{"compound": "α-cristobalite SiO2(101) with 4.9 OCH3 per nm²", "system": "one impact of a neutral 25 eV Ar atom, incident along the normal, on a line that passes 2.00 Å from H 1.9 Å above the top and 1.51 Å from H 0.6 Å above the top, slab at 0 K, at the moment of the greatest force on the projectile", "method": "r2SCAN+rVV10 on r2SCAN geometries", "remark": "not checked against measurements; one trajectory, not a mean", "potential energy relative to the slab at rest and the projectile at infinity [eV]": 12.51}
{"compound": "Si(111), with one H on each top Si atom, after 5.2 exchanges per nm² of H for Cl", "system": "one impact of a neutral 25 eV Ar atom, incident along the normal, aimed at a point 0.1 Å from the highest Si atom, on a line that passes 0.10 Å from H 1.5 Å above the top and 0.10 Å from Si at the top, slab at 0 K, at the moment of the greatest force on the projectile", "method": "DFT (r2SCAN)", "remark": "not checked against measurements; one trajectory, not a mean", "potential energy relative to the slab at rest and the projectile at infinity [eV]": 7.42}
{"compound": "TiN(111), with a full layer of NH in the places of the next N", "system": "one impact of a neutral 25 eV Ar atom, incident along the normal, on a line that passes 1.44 Å from H 1.0 Å above the top and 1.54 Å from H 1.0 Å above the top, slab at 0 K, at the moment of the greatest force on the projectile", "method": "RPBE on r2SCAN geometries", "remark": "not checked against measurements; one trajectory, not a mean", "potential energy relative to the slab at rest and the projectile at infinity [eV]": 17.77}
{"compound": "clean m-HfO₂(1̄11)", "system": "one impact of a neutral 25 eV C atom, incident along the normal, aimed at a point 0.1 Å from the highest Hf atom, on a line that passes 1.69 Å from O at the top and 0.10 Å from Hf 0.9 Å below the top, slab at 0 K, at the moment of the greatest force on the projectile", "method": "r2SCAN+rVV10 on r2SCAN geometries", "remark": "not checked against measurements; one trajectory, not a mean", "potential energy relative to the slab at rest and the projectile at infinity [eV]": 22.03}
{"compound": "bare amorphous InGaZnO₄", "system": "one impact of a neutral 5 eV Cl atom, incident along the normal, aimed at a point 0.1 Å from the highest In atom, on a line that passes 1.69 Å from O at the top and 0.10 Å from In 1.2 Å below the top, slab at 0 K, at the moment of the greatest force on the projectile", "method": "r2SCAN+rVV10 on r2SCAN geometries", "remark": "not checked against measurements; one trajectory, not a mean; a learned potential made the glass", "potential energy relative to the slab at rest and the projectile at infinity [eV]": 3.22}
{"compound": "bare W(110)", "system": "one impact of a neutral 25 eV Ne atom, incident along the normal, on a line that passes 0.87 Å from W at the top and 0.84 Å from W 2.1 Å below the top, slab at 0 K, at the moment of the greatest force on the projectile", "method": "DFT (r2SCAN)", "remark": "not checked against measurements; one trajectory, not a mean", "potential energy relative to the slab at rest and the projectile at infinity [eV]": 17.43}
{"compound": "free-standing single-layer hexagonal BN", "system": "one impact of a neutral 15 eV Ar atom, incident along the normal, aimed at a point 0.1 Å from the middle of the widest gap between the top atoms, on a line that passes 1.35 Å from N at the top and 1.38 Å from B at the top, slab at 0 K, at the moment of the greatest force on the projectile", "method": "RPBE on r2SCAN geometries", "remark": "not checked against measurements; one trajectory, not a mean", "potential energy relative to the slab at rest and the projectile at infinity [eV]": 9.22}
{"compound": "GaN(0001), with three Cl for every four top Ga atoms", "system": "one impact of a neutral 25 eV Kr atom, incident along the normal, on a line that passes 1.42 Å from Cl 1.8 Å above the top and 0.16 Å from Ga 0.1 Å below the top, slab at 0 K, at the moment of the greatest force on the projectile", "method": "r2SCAN+rVV10 on r2SCAN geometries", "remark": "not checked against measurements; one trajectory, not a mean", "potential energy relative to the slab at rest and the projectile at infinity [eV]": 9.48}